Relaxed structures from a DFT study of the reaction O-H* + (O)2Zr(C5H5)(NMe2)* → (O)3Zr(C5H5)* + HNMe2 (later ligand exchange; following O-H* + ZrCp(NMe2)3 → O-Zr(C5H5)(NMe2)2* + HNMe2 and then O-H* + O-Zr(C5H5)(NMe2)2* → (O)2Zr(C5H5)(NMe2)* + HNMe2; the grafted Zr is bonded to three O of the surface) on hydroxylated α-Al2O3(0001), with 15.3 bridging OH per nm²

They can include metastable forms, forms that only their symmetry keeps from distorting, and reference structures, such as a clean host or a free molecule. Many lattices were held, and may come from another functional. Learned potentials proposed many of the starting structures, and made any amorphous part.

A slab (49 Al, 9 C, 37 H, 2 N, 84 O and 1 Zr atoms), relaxed in r2SCAN+rVV10 with the first 35 atoms held:
182
Lattice="12.5758 0 0 -6.2879 10.891 0 0 0 25" pbc="T T F"
Al 0.001 0 6
Al 8.085 1.556 6
Al 3.594 3.112 6
Al -0.897 4.668 6
Al 7.187 6.224 6
Al 2.696 7.78 6
Al -1.796 9.335 6
O 11.002 0.59 6.137
O 1.299 1.069 6.137
O 3.871 1.453 6.137
O 6.511 2.146 6.137
O 9.383 2.625 6.137
O -0.621 3.009 6.137
O 2.019 3.702 6.137
O 4.892 4.181 6.137
O 7.464 4.565 6.137
O -2.472 5.258 6.137
O 0.401 5.737 6.137
O 2.972 6.121 6.137
O 5.612 6.814 6.137
O -4.091 7.293 6.137
O -1.519 7.677 6.137
O 1.121 8.369 6.137
O 3.994 8.848 6.137
O 6.565 9.233 6.137
O -3.37 9.925 6.137
O -0.498 10.404 6.137
O 2.074 10.789 6.137
Al 5.391 1.038 7.002
Al 0.899 2.594 7.002
Al 8.984 4.149 7.002
Al 4.492 5.705 7.002
Al 0.001 7.261 7.002
Al -4.491 8.817 7.002
Al 3.594 10.373 7.002
Al 2.696 0.517 7.28
Al 10.779 2.073 7.279
Al 6.29 3.629 7.278
Al 1.798 5.19 7.276
Al -2.694 6.744 7.277
Al 5.39 8.299 7.278
Al 0.899 9.855 7.28
O 4.272 0.071 8.285
O 6.784 0.559 8.279
O 9.6 0.933 8.279
O -0.215 1.624 8.285
O 2.295 2.119 8.286
O 5.106 2.488 8.282
O 7.874 3.174 8.28
O 10.388 3.666 8.28
O 0.616 4.042 8.282
O 3.377 4.729 8.275
O 5.89 5.221 8.275
O 8.704 5.595 8.275
O -1.115 6.291 8.273
O 1.396 6.785 8.27
O 4.211 7.154 8.267
O 6.973 7.844 8.275
O -3.096 8.34 8.272
O -0.288 8.715 8.274
O 2.48 9.405 8.272
O 4.992 9.895 8.273
O -4.777 10.269 8.28
Al 3.598 3.116 9.145
Al -0.898 4.675 9.14
Al 7.192 6.219 9.145
Al 2.698 7.786 9.148
Al 8.086 1.548 9.157
Al -1.801 9.333 9.157
Al 6.284 10.885 9.152
Al 5.388 1.036 9.614
Al 0.899 2.591 9.602
Al 8.984 4.14 9.607
Al 4.5 5.714 9.597
Al -0.002 7.281 9.602
Al -4.498 8.811 9.607
Al 3.586 10.367 9.612
O 0.208 5.632 10.45
O 2.971 6.344 10.413
O 5.812 6.695 10.447
O -1.532 7.893 10.445
O 1.31 8.268 10.445
O 3.81 8.736 10.449
O 8.358 0.128 10.461
O 11.186 0.471 10.468
O 1.105 0.961 10.471
O 3.852 1.691 10.471
O 6.695 2.038 10.463
O 9.207 2.519 10.474
O -0.596 3.227 10.494
O 2.187 3.611 10.491
O 4.694 4.081 10.469
O 7.468 4.781 10.454
O -2.28 5.13 10.461
O 8.306 7.179 10.455
O 6.556 9.443 10.462
O -3.189 9.807 10.461
O -0.697 10.299 10.473
Al 1.81 5.269 11.327
Al 2.687 0.507 11.362
Al 10.789 2.061 11.396
Al 6.295 3.626 11.382
Al -2.689 6.737 11.37
Al 5.377 8.262 11.414
Al 0.895 9.854 11.408
Al 8.07 1.573 11.732
Al 3.576 3.149 11.71
Al -0.905 4.675 11.702
Al 7.175 6.236 11.706
Al 2.675 7.803 11.725
Al -1.812 9.356 11.739
Al 6.245 10.848 11.72
H -0.54 6.813 12.538
O 4.214 7.321 12.506
O -4.762 10.449 12.545
O 4.029 0.016 12.611
O 6.921 0.467 12.587
H 4.808 0.601 12.643
O 9.619 1.112 12.571
O -0.415 1.487 12.644
H 0.456 1.906 12.615
O 2.365 2.078 12.616
O 5.095 2.66 12.564
O 7.656 3.099 12.627
O -1.984 3.546 12.627
O 6.033 5.109 12.569
H 3.919 5.29 12.636
O 8.72 5.755 12.56
O -1.294 6.202 12.587
O 1.585 6.669 12.589
O 6.781 7.748 12.62
O -2.936 8.21 12.604
H 7.539 8.357 12.628
O -0.278 8.95 12.568
O 2.282 9.337 12.6
O 5.12 9.75 12.601
H 3.05 9.935 12.625
H 8.391 3.735 12.659
O 0.677 4.388 12.687
O 3.161 4.671 12.655
H 1.055 3.499 12.79
H -0.013 8.402 13.338
H 7.171 0.123 13.448
H 6.364 4.856 13.434
H -2.553 7.945 13.446
H 9.765 1.34 13.49
H 2.726 1.763 13.452
H 5.322 2.845 13.476
H -1.595 3.271 13.461
H 8.853 6.056 13.461
H 4.154 7.089 13.468
H 5.399 9.417 13.458
H -4.546 10.537 13.473
Zr 1.518 5.798 14.411
H 0.522 2.631 14.638
H 4.447 4.536 14.728
H 1.643 9.073 14.808
N 3.544 6.423 14.989
N 0.256 7.494 14.971
H 5.564 5.857 15.139
H -1.592 6.484 15.103
H -1.691 8.257 15.174
C 0.772 3.423 15.331
C 4.56 5.44 15.329
H 0.028 9.562 15.303
H 3.267 8.472 15.435
C 0.792 8.774 15.421
C -1.095 7.377 15.484
H -1.19 4.43 15.632
H 2.943 3.107 15.695
C 3.796 7.6 15.809
H 4.872 7.842 15.791
C 2.038 3.664 15.898
C -0.135 4.367 15.86
H 4.538 5.149 16.394
H 1.085 8.77 16.485
H -1.151 7.366 16.587
C 1.905 4.733 16.819
C 0.571 5.162 16.798
H 3.524 7.46 16.871
H 2.693 5.157 17.425
H 0.161 5.966 17.39

A slab (49 Al, 9 C, 37 H, 2 N, 84 O and 1 Zr atoms), relaxed in r2SCAN+rVV10 with the first 35 atoms held:
182
Lattice="12.5758 0 0 -6.2879 10.891 0 0 0 25" pbc="T T F"
Al 0.001 0 6
Al 8.085 1.556 6
Al 3.594 3.112 6
Al -0.897 4.668 6
Al 7.187 6.224 6
Al 2.696 7.78 6
Al -1.796 9.335 6
O 11.002 0.59 6.137
O 1.299 1.069 6.137
O 3.871 1.453 6.137
O 6.511 2.146 6.137
O 9.383 2.625 6.137
O -0.621 3.009 6.137
O 2.019 3.702 6.137
O 4.892 4.181 6.137
O 7.464 4.565 6.137
O -2.472 5.258 6.137
O 0.401 5.737 6.137
O 2.972 6.121 6.137
O 5.612 6.814 6.137
O -4.091 7.293 6.137
O -1.519 7.677 6.137
O 1.121 8.369 6.137
O 3.994 8.848 6.137
O 6.565 9.233 6.137
O -3.37 9.925 6.137
O -0.498 10.404 6.137
O 2.074 10.789 6.137
Al 5.391 1.038 7.002
Al 0.899 2.594 7.002
Al 8.984 4.149 7.002
Al 4.492 5.705 7.002
Al 0.001 7.261 7.002
Al -4.491 8.817 7.002
Al 3.594 10.373 7.002
Al 2.696 0.516 7.28
Al 10.779 2.073 7.28
Al 6.29 3.629 7.278
Al 1.798 5.19 7.276
Al -2.695 6.744 7.277
Al 5.39 8.298 7.278
Al 0.899 9.855 7.28
O 4.272 0.071 8.285
O 6.784 0.559 8.279
O 9.6 0.933 8.279
O -0.215 1.624 8.285
O 2.294 2.118 8.285
O 5.106 2.488 8.282
O 7.873 3.174 8.28
O 10.387 3.666 8.28
O 0.616 4.042 8.281
O 3.377 4.729 8.275
O 5.89 5.221 8.275
O 8.704 5.595 8.275
O -1.115 6.291 8.273
O 1.395 6.785 8.27
O 4.211 7.155 8.267
O 6.973 7.844 8.275
O -3.096 8.34 8.272
O -0.288 8.715 8.274
O 2.48 9.405 8.273
O 4.992 9.895 8.273
O -4.777 10.269 8.28
Al 3.597 3.115 9.145
Al -0.898 4.675 9.14
Al 7.192 6.219 9.145
Al 2.698 7.786 9.148
Al 8.086 1.548 9.158
Al -1.801 9.333 9.158
Al 6.283 10.885 9.152
Al 5.387 1.035 9.615
Al 0.899 2.591 9.602
Al 8.984 4.14 9.607
Al 4.5 5.714 9.596
Al -0.002 7.281 9.602
Al -4.498 8.811 9.607
Al 3.585 10.367 9.613
O 0.208 5.632 10.449
O 2.971 6.344 10.412
O 5.812 6.694 10.447
O -1.532 7.893 10.445
O 1.31 8.268 10.445
O 8.358 0.127 10.463
O 11.186 0.471 10.468
O 1.105 0.961 10.47
O 3.851 1.69 10.471
O 6.695 2.038 10.464
O 9.207 2.519 10.474
O -0.597 3.227 10.494
O 2.187 3.609 10.489
O 4.694 4.08 10.468
O 7.468 4.781 10.455
O -2.28 5.131 10.461
O 8.305 7.179 10.455
O 3.809 8.736 10.45
O 6.555 9.442 10.462
O -3.189 9.807 10.461
O -0.697 10.299 10.473
Al 1.81 5.267 11.326
Al 2.686 0.506 11.362
Al 10.789 2.062 11.397
Al 6.295 3.626 11.382
Al -2.689 6.737 11.37
Al 5.377 8.262 11.413
Al 0.895 9.853 11.41
Al 8.07 1.572 11.732
Al 3.576 3.148 11.708
Al -0.904 4.676 11.701
Al 7.175 6.235 11.706
Al 2.674 7.803 11.725
Al -1.811 9.356 11.739
Al 6.244 10.848 11.72
H -0.541 6.821 12.53
O 4.213 7.32 12.506
O -4.764 10.448 12.545
O 4.028 0.016 12.611
O 6.921 0.467 12.588
H 4.806 0.602 12.644
O 9.619 1.113 12.572
O -0.415 1.486 12.643
H 0.456 1.906 12.616
O 2.363 2.079 12.615
O 5.094 2.66 12.564
O 7.655 3.098 12.627
O -1.984 3.548 12.627
O 3.159 4.669 12.65
O 6.033 5.109 12.57
H 3.916 5.289 12.634
O 8.719 5.756 12.562
O -1.291 6.204 12.585
O 1.584 6.668 12.587
O 6.781 7.747 12.621
O -2.937 8.21 12.602
H 7.538 8.357 12.628
O -0.278 8.947 12.568
O 2.281 9.336 12.604
O 5.12 9.749 12.602
H 3.05 9.931 12.628
H 8.391 3.735 12.659
O 0.677 4.388 12.687
H 1.056 3.499 12.791
H -0.013 8.411 13.35
H 7.174 0.123 13.449
H 6.365 4.853 13.434
H -2.555 7.948 13.446
H 9.765 1.342 13.491
H 2.722 1.765 13.453
H 5.319 2.847 13.475
H -1.597 3.274 13.463
H 8.849 6.062 13.461
H 4.155 7.083 13.466
H 5.402 9.416 13.458
H -4.549 10.537 13.473
Zr 1.502 5.801 14.408
H 0.455 2.64 14.639
H 4.405 4.506 14.719
H 1.662 9.068 14.852
N 3.532 6.405 14.989
N 0.248 7.509 14.958
H 5.542 5.805 15.139
H -1.612 6.521 15.051
H -1.69 8.294 15.163
C 0.716 3.43 15.329
C 4.531 5.404 15.325
H 0.05 9.571 15.343
H 3.298 8.461 15.433
C 0.8 8.768 15.448
C -1.109 7.399 15.457
H -1.231 4.465 15.632
H 2.887 3.092 15.686
C 3.808 7.577 15.809
H 4.888 7.797 15.792
C 1.989 3.659 15.889
C -0.176 4.388 15.858
H 4.504 5.106 16.388
H 1.082 8.732 16.515
H -1.175 7.363 16.559
C 1.871 4.733 16.808
C 0.543 5.178 16.791
H 3.531 7.445 16.871
H 2.667 5.15 17.409
H 0.146 5.991 17.38

A slab (49 Al, 9 C, 37 H, 2 N, 84 O and 1 Zr atoms), relaxed in r2SCAN+rVV10 with the first 35 atoms held:
182
Lattice="12.5758 0 0 -6.2879 10.891 0 0 0 25" pbc="T T F"
Al 0.001 0 6
Al 8.085 1.556 6
Al 3.594 3.112 6
Al -0.897 4.668 6
Al 7.187 6.224 6
Al 2.696 7.78 6
Al -1.796 9.335 6
O 11.002 0.59 6.137
O 1.299 1.069 6.137
O 3.871 1.453 6.137
O 6.511 2.146 6.137
O 9.383 2.625 6.137
O -0.621 3.009 6.137
O 2.019 3.702 6.137
O 4.892 4.181 6.137
O 7.464 4.565 6.137
O -2.472 5.258 6.137
O 0.401 5.737 6.137
O 2.972 6.121 6.137
O 5.612 6.814 6.137
O -4.091 7.293 6.137
O -1.519 7.677 6.137
O 1.121 8.369 6.137
O 3.994 8.848 6.137
O 6.565 9.233 6.137
O -3.37 9.925 6.137
O -0.498 10.404 6.137
O 2.074 10.789 6.137
Al 5.391 1.038 7.002
Al 0.899 2.594 7.002
Al 8.984 4.149 7.002
Al 4.492 5.705 7.002
Al 0.001 7.261 7.002
Al -4.491 8.817 7.002
Al 3.594 10.373 7.002
Al 2.696 0.518 7.278
Al 10.781 2.076 7.279
Al 6.289 3.631 7.278
Al 1.796 5.186 7.28
Al -2.694 6.742 7.28
Al 5.391 8.299 7.278
Al 0.898 9.855 7.277
O 4.277 0.067 8.275
O 6.787 0.561 8.275
O 9.598 0.932 8.275
O -0.216 1.625 8.277
O 2.295 2.119 8.277
O 5.108 2.492 8.278
O 7.869 3.179 8.277
O 10.383 3.669 8.279
O 0.615 4.046 8.281
O 3.379 4.734 8.279
O 5.887 5.223 8.279
O 8.701 5.598 8.278
O -1.111 6.288 8.285
O 1.398 6.78 8.278
O 4.207 7.153 8.278
O 6.97 7.844 8.277
O -3.093 8.337 8.274
O -0.283 8.712 8.273
O 2.479 9.402 8.274
O 4.991 9.895 8.273
O -4.773 10.266 8.273
Al 0.004 0 9.144
Al 8.086 1.557 9.147
Al 3.594 3.113 9.142
Al 7.186 6.221 9.148
Al 2.695 7.778 9.143
Al -1.795 9.334 9.147
Al -0.899 4.664 9.164
Al 5.389 1.038 9.605
Al 0.903 2.596 9.609
Al 8.984 4.152 9.609
Al 4.484 5.705 9.611
Al -0.003 7.262 9.607
Al -4.492 8.816 9.605
Al 3.59 10.374 9.601
O 1.109 0.956 10.449
O 3.863 1.675 10.444
O 3.808 8.742 10.448
O 8.36 0.124 10.456
O 11.184 0.476 10.459
O 6.695 2.036 10.463
O 9.196 2.518 10.457
O -0.605 3.234 10.472
O 2.201 3.612 10.472
O 4.692 4.08 10.484
O 7.463 4.786 10.462
O -2.281 5.135 10.471
O 0.217 5.635 10.483
O 2.968 6.331 10.471
O 5.799 6.698 10.459
O 8.299 7.183 10.458
O -1.52 7.905 10.452
O 1.306 8.262 10.452
O 6.56 9.452 10.452
O -3.184 9.812 10.456
O -0.683 10.301 10.459
Al 2.693 0.508 11.394
Al 10.779 2.074 11.368
Al 6.291 3.628 11.391
Al 1.769 5.195 11.413
Al -2.69 6.736 11.374
Al 5.393 8.293 11.377
Al 0.9 9.855 11.38
Al 12.555 0.011 11.707
Al 8.064 1.575 11.714
Al 3.571 3.1 11.691
Al 7.164 6.24 11.714
Al 2.678 7.809 11.696
Al -1.818 9.355 11.711
Al -0.877 4.679 11.756
O 2.421 1.997 12.531
O 5.109 2.648 12.549
O 4.218 7.326 12.539
O -4.772 10.421 12.549
O 6.943 0.442 12.608
O 9.608 1.102 12.562
O -0.412 1.546 12.605
H 0.355 2.147 12.564
O 7.662 3.093 12.626
O -2.029 3.539 12.601
O 6.038 5.105 12.603
O 8.703 5.769 12.576
O -1.324 6.235 12.588
O 1.595 6.688 12.622
H -0.573 6.853 12.629
O 6.765 7.763 12.618
O -2.947 8.222 12.596
H 7.518 8.381 12.638
O -0.276 8.878 12.563
O 2.278 9.328 12.611
O 5.144 9.776 12.604
H 3.029 9.948 12.635
O -2.227 10.866 12.619
H 4.797 0.609 12.656
H 8.412 3.714 12.658
O 0.626 4.296 12.724
O 3.125 4.579 12.722
H 3.864 5.22 12.774
H 7.357 0.152 13.426
H -1.596 3.21 13.394
H 6.444 4.817 13.426
H 4.341 7.62 13.443
H -2.548 7.943 13.425
H 5.554 9.48 13.422
H -4.571 10.683 13.449
H 9.753 1.389 13.464
H 2.634 1.972 13.488
H 5.282 2.796 13.479
H 8.82 6.107 13.466
H 2.097 6.557 13.462
H -0.12 9.175 13.46
H -1.731 4.975 14.396
H 0.739 1.311 14.615
Zr 1.48 4.435 14.566
H 4.462 4.765 14.758
H 4.898 6.464 14.848
N 2.817 6.048 15.112
N 2.337 2.567 15.207
C -1.026 4.841 15.198
H 2.176 0.464 15.256
C 4.22 5.702 15.266
H 3.265 8.104 15.299
C 1.538 1.362 15.359
H -0.332 6.92 15.488
H -1.035 2.644 15.584
H 1.584 7.69 15.602
C 2.605 7.336 15.74
C -0.651 3.631 15.814
C -0.267 5.878 15.77
H 4.087 1.723 16.041
C 3.375 2.545 16.224
H 3.943 3.474 16.256
H 4.492 5.592 16.331
H 1.077 1.292 16.361
C 0.312 3.93 16.813
C 0.546 5.314 16.791
H 2.825 7.323 16.823
H 2.957 2.382 17.234
H 1.237 5.846 17.428
H 0.794 3.218 17.468

A slab (49 Al, 9 C, 37 H, 2 N, 84 O and 1 Zr atoms), relaxed in r2SCAN+rVV10 with the first 35 atoms held:
182
Lattice="12.5758 0 0 -6.2879 10.891 0 0 0 25" pbc="T T F"
Al 0.001 0 6
Al 8.085 1.556 6
Al 3.594 3.112 6
Al -0.897 4.668 6
Al 7.187 6.224 6
Al 2.696 7.78 6
Al -1.796 9.335 6
O 11.002 0.59 6.137
O 1.299 1.069 6.137
O 3.871 1.453 6.137
O 6.511 2.146 6.137
O 9.383 2.625 6.137
O -0.621 3.009 6.137
O 2.019 3.702 6.137
O 4.892 4.181 6.137
O 7.464 4.565 6.137
O -2.472 5.258 6.137
O 0.401 5.737 6.137
O 2.972 6.121 6.137
O 5.612 6.814 6.137
O -4.091 7.293 6.137
O -1.519 7.677 6.137
O 1.121 8.369 6.137
O 3.994 8.848 6.137
O 6.565 9.233 6.137
O -3.37 9.925 6.137
O -0.498 10.404 6.137
O 2.074 10.789 6.137
Al 5.391 1.038 7.002
Al 0.899 2.594 7.002
Al 8.984 4.149 7.002
Al 4.492 5.705 7.002
Al 0.001 7.261 7.002
Al -4.49 8.817 7.002
Al 3.594 10.373 7.002
Al 2.696 0.518 7.276
Al 10.779 2.077 7.279
Al 6.291 3.632 7.278
Al 1.794 5.189 7.28
Al -2.692 6.741 7.28
Al 5.39 8.297 7.277
Al 0.9 9.854 7.278
O 4.273 0.068 8.282
O 6.785 0.561 8.277
O 9.597 0.932 8.274
O -0.214 1.624 8.277
O 2.297 2.121 8.278
O 5.104 2.487 8.28
O 7.868 3.178 8.277
O 10.383 3.669 8.279
O 0.616 4.043 8.286
O 3.374 4.736 8.275
O 5.888 5.227 8.276
O 8.702 5.599 8.276
O -1.111 6.29 8.284
O 1.398 6.781 8.277
O 4.209 7.156 8.276
O 6.973 7.844 8.28
O -3.093 8.338 8.275
O -0.283 8.713 8.271
O 2.483 9.402 8.275
O 4.993 9.891 8.271
O -4.773 10.268 8.275
Al 8.086 1.558 9.149
Al 3.594 3.122 9.132
Al -1.789 9.328 9.146
Al 6.285 10.889 9.134
Al -0.904 4.668 9.175
Al 7.19 6.216 9.152
Al 2.696 7.778 9.152
Al 5.39 1.039 9.605
Al 0.898 2.606 9.606
Al 8.987 4.154 9.612
Al 4.491 5.716 9.607
Al 0.003 7.26 9.612
Al -4.494 8.803 9.601
Al 3.586 10.369 9.605
O 11.185 0.471 10.446
O 1.311 8.275 10.438
O 8.358 0.126 10.457
O 1.125 0.972 10.451
O 3.845 1.676 10.46
O 6.688 2.038 10.465
O 9.195 2.519 10.457
O -0.61 3.23 10.474
O 2.203 3.594 10.5
O 4.699 4.081 10.453
O 7.463 4.788 10.456
O -2.275 5.13 10.472
O 0.213 5.618 10.469
O 2.978 6.339 10.458
O 5.802 6.706 10.463
O 8.308 7.18 10.46
O -1.517 7.903 10.458
O 3.814 8.743 10.464
O 6.572 9.458 10.459
O -3.189 9.803 10.458
O -0.693 10.302 10.461
Al 2.69 0.494 11.328
Al 10.77 2.075 11.367
Al 6.293 3.632 11.408
Al 1.77 5.215 11.409
Al -2.673 6.72 11.382
Al 5.395 8.291 11.393
Al 0.901 9.854 11.382
Al 12.554 0.008 11.688
Al 8.057 1.58 11.717
Al 3.602 3.13 11.672
Al 7.178 6.243 11.715
Al 2.674 7.803 11.717
Al -1.821 9.356 11.719
Al -0.838 4.66 11.786
O -0.425 1.537 12.54
O 5.11 2.679 12.548
O 1.532 6.696 12.52
O 4.057 0.027 12.594
O 6.925 0.451 12.591
H 4.84 0.613 12.603
O 9.6 1.103 12.563
H 0.287 2.197 12.565
O 7.677 3.104 12.618
O -2.019 3.55 12.618
H 8.428 3.723 12.637
O 6.04 5.121 12.58
O 8.717 5.766 12.563
O -1.306 6.214 12.606
H -0.54 6.82 12.616
O 4.216 7.322 12.576
O 6.777 7.767 12.62
O -2.942 8.225 12.603
H 7.545 8.365 12.648
O -0.283 8.9 12.559
O 2.269 9.328 12.619
O 5.16 9.78 12.607
O -4.755 10.501 12.56
O 0.692 4.245 12.732
O 3.175 4.654 12.663
H 3.909 5.3 12.732
H 3.012 9.957 12.651
O 2.504 2.107 12.793
H 7.279 0.185 13.444
H 3.112 1.604 13.359
H 6.38 4.82 13.427
H -2.55 7.941 13.434
H 5.564 9.495 13.432
H -4.622 10.83 13.45
H 9.724 1.401 13.466
H 4.959 2.972 13.472
H -1.653 3.29 13.468
H 8.872 6.016 13.474
H 1.725 6.449 13.473
H 4.325 7.619 13.482
H -0.092 9.11 13.474
Zr 1.88 3.867 14.415
H -0.657 1.771 14.552
H -0.311 6.04 14.684
H 4.873 5.214 14.79
N 3.968 3.322 15.038
H 0.457 7.59 15.027
N 1.77 5.944 15.051
H 5.366 1.742 15.214
H 6.002 3.905 15.181
C -0.053 2.282 15.284
C 0.453 6.518 15.295
H 3.686 1.248 15.396
C 4.984 4.3 15.377
H 2.664 7.791 15.53
H 1.593 0.815 15.582
C 4.386 2.057 15.618
H 3.751 6.397 15.648
H -1.133 4.189 15.659
C 1.161 1.782 15.804
C 2.727 6.725 15.81
C -0.29 3.543 15.862
H 4.974 4.579 16.447
H 0.158 6.459 16.356
H 4.506 2.097 16.716
C 1.656 2.725 16.736
C 0.767 3.813 16.765
H 2.535 6.673 16.897
H 2.56 2.639 17.319
H 0.884 4.702 17.367

A slab (49 Al, 9 C, 37 H, 2 N, 84 O and 1 Zr atoms), relaxed in r2SCAN+rVV10 with the first 35 atoms held:
182
Lattice="12.5758 0 0 -6.2879 10.891 0 0 0 25" pbc="T T F"
Al 0.001 0 6
Al 8.085 1.556 6
Al 3.594 3.112 6
Al -0.897 4.668 6
Al 7.187 6.224 6
Al 2.696 7.78 6
Al -1.796 9.335 6
O 11.002 0.59 6.137
O 1.299 1.069 6.137
O 3.871 1.453 6.137
O 6.511 2.146 6.137
O 9.383 2.625 6.137
O -0.621 3.009 6.137
O 2.019 3.702 6.137
O 4.892 4.181 6.137
O 7.464 4.565 6.137
O -2.472 5.258 6.137
O 0.401 5.737 6.137
O 2.972 6.121 6.137
O 5.612 6.814 6.137
O -4.091 7.293 6.137
O -1.519 7.677 6.137
O 1.121 8.369 6.137
O 3.994 8.848 6.137
O 6.565 9.233 6.137
O -3.37 9.925 6.137
O -0.498 10.404 6.137
O 2.074 10.788 6.137
Al 5.39 1.038 7.002
Al 0.899 2.594 7.002
Al 8.984 4.149 7.002
Al 4.492 5.705 7.002
Al 0.001 7.261 7.002
Al -4.49 8.817 7.002
Al 3.594 10.373 7.002
Al 2.695 0.517 7.281
Al 10.779 2.072 7.278
Al 6.29 3.63 7.277
Al 1.798 5.191 7.277
Al -2.694 6.744 7.278
Al 5.39 8.298 7.28
Al 0.899 9.854 7.279
O 4.273 0.071 8.283
O 6.784 0.559 8.275
O 9.598 0.93 8.275
O -0.214 1.624 8.281
O 2.295 2.119 8.282
O 5.104 2.488 8.283
O 7.873 3.174 8.278
O 10.386 3.665 8.279
O 0.615 4.044 8.279
O 3.381 4.733 8.271
O 5.892 5.221 8.273
O 8.706 5.596 8.274
O -1.114 6.292 8.278
O 1.396 6.786 8.278
O 4.211 7.154 8.274
O 6.976 7.845 8.274
O -3.092 8.341 8.275
O -0.285 8.715 8.279
O 2.476 9.4 8.28
O 4.991 9.892 8.274
O -4.776 10.268 8.278
Al 8.086 1.548 9.149
Al 3.594 3.119 9.142
Al -0.898 4.669 9.145
Al 7.194 6.221 9.142
Al 2.701 7.783 9.166
Al -1.801 9.339 9.154
Al 6.286 10.888 9.151
Al 5.38 1.038 9.612
Al 0.904 2.587 9.604
Al 8.987 4.142 9.606
Al 4.502 5.711 9.597
Al -0.006 7.275 9.601
Al -4.493 8.817 9.612
Al 3.587 10.36 9.611
O 2.97 6.336 10.428
O 5.817 6.695 10.439
O 8.357 0.12 10.46
O 11.182 0.468 10.456
O 1.101 0.959 10.469
O 3.844 1.679 10.47
O 6.697 2.033 10.459
O 9.205 2.516 10.465
O -0.596 3.226 10.485
O 2.203 3.628 10.461
O 4.697 4.075 10.468
O 7.471 4.782 10.452
O -2.275 5.128 10.461
O 0.211 5.633 10.455
O 8.313 7.179 10.453
O -1.522 7.907 10.458
O 1.298 8.245 10.482
O 3.792 8.733 10.459
O 6.558 9.443 10.462
O -3.194 9.82 10.471
O -0.688 10.303 10.465
Al 1.803 5.253 11.313
Al 2.668 0.526 11.431
Al 10.787 2.058 11.383
Al 6.298 3.626 11.374
Al -2.681 6.733 11.376
Al 5.375 8.268 11.397
Al 0.902 9.85 11.387
Al 8.065 1.576 11.719
Al 3.578 3.098 11.7
Al -0.886 4.672 11.715
Al 7.18 6.244 11.701
Al -1.828 9.37 11.719
Al 6.241 10.849 11.714
Al 2.655 7.768 11.776
O 5.12 2.638 12.536
O 4.232 7.338 12.492
O 6.944 0.445 12.613
O 9.606 1.11 12.563
O -0.45 1.471 12.629
O 2.349 2.096 12.586
O 7.657 3.101 12.62
H 1.085 3.399 12.599
O -1.99 3.546 12.617
H 8.4 3.73 12.649
O 6.026 5.116 12.559
H 4.055 5.197 12.6
O 8.717 5.753 12.558
O -1.292 6.203 12.576
H -0.543 6.827 12.57
O 6.777 7.751 12.616
O -2.944 8.215 12.592
H 7.526 8.371 12.647
O -0.286 8.89 12.574
O 2.257 9.316 12.636
O 5.106 9.752 12.587
H 3.044 9.89 12.65
O -4.783 10.45 12.582
O -2.247 10.888 12.624
H 4.776 0.631 12.669
H 0.418 1.895 12.669
O 0.713 4.303 12.659
O 3.253 4.637 12.673
O 1.642 6.573 12.679
H 7.367 0.152 13.426
H 6.364 4.852 13.419
H 4.319 6.946 13.39
H 5.389 9.416 13.441
H 9.778 1.343 13.476
H 5.319 2.753 13.464
H -1.614 3.251 13.45
H 8.863 6.028 13.464
H -2.604 7.971 13.457
H -0.13 9.214 13.462
H -4.602 10.727 13.483
H 2.356 2.406 13.59
Zr 1.962 5.451 14.379
H -0.638 7.354 14.445
H -0.035 2.894 14.692
N 2.043 3.198 14.93
H 4.962 4.468 14.876
N 3.899 6.278 14.966
H 3.464 8.34 15.033
H 0.874 1.431 15.056
C -0.058 6.861 15.205
C 0.804 2.511 15.272
H -1.049 4.879 15.326
H 5.952 5.891 15.254
H 5.159 7.926 15.299
C 4.971 5.415 15.421
C 4.123 7.611 15.509
H 4.059 2.994 15.559
C -0.263 5.542 15.66
H 1.484 8.371 15.698
H 3.034 1.607 15.905
C 3.052 2.709 15.862
C 1.067 7.388 15.86
H 0.542 2.593 16.339
H 4.909 5.179 16.498
C 0.728 5.268 16.638
H 3.99 7.672 16.602
C 1.551 6.4 16.754
H 2.902 3.068 16.897
H 0.843 4.353 17.198
H 2.409 6.488 17.405
